{"formula": "nitrogen-on-oxygen substitutional defect in amorphous indium-gallium-zinc oxide (In:Ga:Zn molar ratio of 2:1:2)", "case": "original local environment of the O site: 1 Ga at 1.94 Å, 2 Zn at 1.98 and 1.99 Å, 1 In at 2.22 Å", "xc": "HSE06 (relaxed in HSE06)", "remark": "a learned potential made the glass; not checked against measurements, and a related check on crystals missed; one site in one model; includes a lasting rearrangement of the glass", "donor ionization energy (1+/0) [eV]": 0.52, "trap depth Ec − Et (0/1−) [eV]": 0.94, "trap level Et − Ev (1+/1−) [eV]": 1.72, "trap level Et − Ev (1+/0) [eV]": 1.93, "acceptor ionization energy (0/1−) [eV]": 1.51}
{"formula": "amorphous In-Ga-O with In:Ga = 2:1", "case": "In atom (bonded to 5 O; to 4 O without the defect; 3.71 Å from the defect) at an O vacancy holding one H (charge -1; as H on metal; the missing O was bonded to 2 In and 1 Ga; nearest metals In at 1.4 Å, In at 1.9 Å, Ga at 2.2 Å, In at 3.4 Å and In at 3.4 Å)", "xc": "LAK on r2SCAN geometries", "remark": "such values missed their lab check, which had only other elements; a learned potential made the glass; metals trap two of the electrons, and in HSE06 such forms are almost never as stable as charge +1", "¹¹⁵In C_Q [MHz]": 223}
{"formula": "In-Ga-Zn oxide (amorphous, 4:2:3 metal atomic ratio)", "case": "O atom (bonded to 3 In; 2.87 Å from the defect) at interstitial H (charge -1; as H on metal; nearest metals In at 1.7 Å, In at 2.4 Å, In at 3.1 Å, Zn at 3.3 Å and Zn at 3.6 Å)", "xc": "LAK on r2SCAN geometries", "remark": "such values missed their lab check; a learned potential made the glass; usually not the lowest form at this charge", "¹⁷O QCC (C_Q) [MHz]": 4.77}
{"formula": "4H-carborundum", "case": "Sr-for-Si substitution (Sr(Si)), 4H structure, k site of the Si sublattice, defect charge -2, 1e20 defects per cm³, phonon-carrier scattering excluded", "xc": "PBEsol (partly with r2SCAN force constants) + T-matrix and Boltzmann transport", "remark": "the same calculation in r2SCAN missed its lab check on dopants that give free carriers; from a small supercell, whose images affect the defect strongly", "mean phonon-defect scattering rate at 2 THz (mass perturbation only) [ns⁻¹]": 0.44, "mean phonon-defect scattering rate at 3 THz (mass perturbation only) [ns⁻¹]": 3.0, "mean phonon-defect scattering rate at 4 THz (mass perturbation only) [ns⁻¹]": 16, "mean phonon-defect scattering rate at 6 THz (mass perturbation only) [ns⁻¹]": 270, "mean phonon-defect scattering rate at 8 THz (mass perturbation only) [ns⁻¹]": 80, "mean phonon-defect scattering rate at 12 THz (mass perturbation only) [ns⁻¹]": 57}
{"formula": "amorphous HfO2 with 6.7 × 10¹⁴ F atoms/cm²", "case": "reaction MoF6 → MoF5* + F* (with one of the surface's O pulled off it and onto the Mo in the product's settled form), 10 Pa gas pressure, 1.19 nm² cell", "xc": "transition-state theory on r2SCAN+rVV10", "remark": "this method missed its lab check on sticking probabilities; one patch of a glass that a learned potential made; the slab has a lower form", "log kb (base 10, backward reaction, s⁻¹) at 250 °C": 4.1}
{"formula": "In-Ga-Zn oxide (amorphous, 3:1:2 metal atomic ratio)", "case": "O atom (neighbours Ga at 1.82 Å (which has 4 O), Ga at 1.90 Å (5 O), In at 2.40 Å (6 O), In at 2.45 Å (4 O); 2.19 Å from the defect) at an O vacancy (charge +1; the missing O was bonded to 2 In, 1 Ga and 1 Zn; nearest metals In at 1.7 Å, In at 1.9 Å, Ga at 2.2 Å, Zn at 3.0 Å and Ga at 3.4 Å)", "xc": "r²SCAN", "remark": "not checked against measurements; a learned potential made the glass; it may ionize in a larger cell; this form is never the stable one in HSE06", "isotropic ¹⁷O hyperfine constant a_iso [MHz]": -74.0, "¹⁷O HFC tensor principal value of least magnitude [MHz]": -60.0, "¹⁷O hyperfine tensor eigenvalue of second-largest magnitude [MHz]": -61.0, "largest-magnitude ¹⁷O A-tensor principal component [MHz]": -102}
{"formula": "MoSi2", "sg": "I4/mmm", "case": "interstitial Ti", "xc": "r²SCAN", "remark": "not checked against measurements; may not be converged with the cell's size", "Ti defect formation energy (reference: elemental bulk Ti) [eV]": 5.79}
{"formula": "Nb_W point defect in suspended monolayer 2H-WSe2", "xc": "HSE", "remark": "depends on the cell's size; a lower bound, as the guest's own compounds aren't counted; not checked against measurements", "formation energy at q = 0 under tungsten-rich conditions with body-centered cubic niobium as the Nb source [eV]": -0.88, "formation energy at q = 0 under selenium-rich conditions with body-centered cubic niobium as the Nb source [eV]": -2.82}
{"formula": "aqueous GaCl2(H2O)-SbH2 + HBr reaction (Ga–Sb cleavage, GaSb cluster model)", "case": "3 additional explicit water molecules, 1 M preassociated etchant, incoming ligand binds to the metal first", "xc": "PBE0-D3(BJ)/SMD//B3LYP-D4", "remark": "this method missed its lab check; a structure keeps a stray imaginary mode; includes the metal's uptake of water; the metal may hold too few waters", "free energy of the pre-reaction complex with respect to the isolated reactants at 25 °C [kJ mol⁻¹]": 5.0}
{"formula": "Br/Ge(100), coverage 3.1 Br nm⁻², adsorbed on the clean p(2×2) buckled-dimer reconstruction", "case": "1.28 nm² surface cell", "xc": "r2SCAN+rVV10", "remark": "this method missed its lab check on level shifts", "HOMO level of the slab's upper half relative to vacuum [eV]": -5.75, "CBM of the slab's upper half vs. vacuum [eV]": -5.02}
{"formula": "wurtzite-type AlN doped with titanium on 8.33% of the cation sites and carbon on 8.33% of the anion sites", "case": "fully relaxed, single Al44Ti4C4N44 SQS", "xc": "GGA-PBEsol", "remark": "not checked against measurements", "lattice constant a [angstrom]": 3.146, "unit-cell dimension along the c axis [angstrom]": 4.979}
{"formula": "V_O near the interfaces of SiO2 on the two polar faces of 4H-SiC", "case": "C-face (000-1) 4H-SiC/a-SiO2 interface 2, site 3.8 Å into the SiO2, bonded to 2 Si", "xc": "HSE", "remark": "one site in one model; this method missed its lab check", "effective electron correlation energy, U_eff, of the defect in charge state +1 [eV]": -1.32}
{"formula": "amorphous SiO2 with a surface OH density of 4.1 nm⁻²", "case": "loss peak (mostly the O-H stretch of hydrogen-bonded OH bonded to Si) in the infrared difference spectrum (after less before, reacting groups only, field normal to the surface, 20 cm-1 line width) of the step O-SiHCl2* + H2O → O-SiHCl(OH)* + HCl (earlier: SiHCl3 binds at O-H and loses Cl as HCl), cell area 1.5 nm²", "xc": "r2SCAN+rVV10", "remark": "such values missed their lab check in r2SCAN+rVV10; one small patch, and a learned potential made the glass; the product may have lower forms", "harmonic frequency [1/cm]": 3554}
{"formula": "Σ97 (5 5 12)[1-10] symmetric tilt grain boundary in bcc Ta", "xc": "RPBE", "remark": "the same calculation in r2SCAN missed its lab check; may depend on the cell's size", "GBE (grain boundary energy) [J/m²]": 0.859}
{"formula": "otherwise H-covered Si(110)", "case": "reaction SiH3CH3(g) → SiH2CH3* + H* (dissociative adsorption) at two bonded surface atoms (bare Ge and bare Ge), 1.25 nm² cell", "xc": "transition-state theory on HSE06-D3(BJ)//r2SCAN+rVV10 with a ωB97M-V cluster correction", "remark": "r2SCAN+rVV10 missed its lab check on barriers", "base-10 logarithm of the rate constant (s⁻¹) at 800 °C, with the adsorbed state as the initial state": 8.1, "base-10 logarithm of the rate constant (s⁻¹) at 1000 °C, with the adsorbed state as the initial state": 8.7}
{"formula": "clean NiSi(010) surface (indexed in Pnma with b as the shortest axis)", "case": "O atom (in C2H3O; bonded to C, and to Si of the surface) of reacted acetic acid (split into C2H3O (on Ni and Si) and OH (on Si)), surface concentration Γ = 0.89 nm⁻²", "xc": "PBEsol ΔSCF on r2SCAN+rVV10 geometries", "remark": "not checked against measurements; the thin slab distorts; the surface is metastable, as it has a lower form; other products may be lower", "ΔBE(O 1s) vs. O bonded to C in AcOH(g) (adsorbate-free surface work function Φ added) [eV]": -2.08}